Simulation summary

GaAl2As3 (space group C2221) by GW (G0W0 from r2SCAN) -> calculated minimum vertical band gap 2.050 eV
Sc3Te2Se (space group P-3m1) by DFT (LDA) -> min. optical phonon freq. at Γ (imag. as negative) 102.9 1/cm
Li2AlBS4 (space group I-4) by MACE-MPA-0+D3(BJ) (machine-learned potential) -> G_VRH 27.88 GPa, VRH-averaged elastic modulus E 73.25 GPa, elastic stiffness constant C11 102.2 GPa, elastic stiffness constant C12 36.19 GPa, elastic stiffness constant C13 58.51 GPa, elastic stiffness constant C33 77.95 GPa
VCo2 (space group Immm) by DFT-PBEsol -> calculated density 8.583 g/cm3, mean nearest-neighbor separation 2.465 angstrom, lattice constant a 2.495 angstrom, b 3.466 angstrom, cell parameter along the c axis 7.554 angstrom, V-site bond length averaged over the 12 nearest neighbours 2.493 angstrom
TiMo (space group Imma) by DFT-PBEsol -> average volume per atom 15.5 Å^3/atom
Li3PO4 (space group I-42m) by AM05 -> ΔH_f -2.46 eV/atom [observed: Li3PO4 (orthorhombic): formation enthalpy = -2092 kJ/mol]
Ga8TeSe7 (space group P3m1), uniaxial [11-20] strain of -0.75% by rVV10 (remark: without LO-TO splitting) -> ω_max(Γ) 285 1/cm
BaSrTa4O12 (space group P2/m) by optB88-vdW (remark: doubtful: it includes the strain energy of another functional's geometry) -> ΔH_mix relative to BaTa2O6 (Pbam) and SrTa2O6 (Pbam) 3.370 meV per atom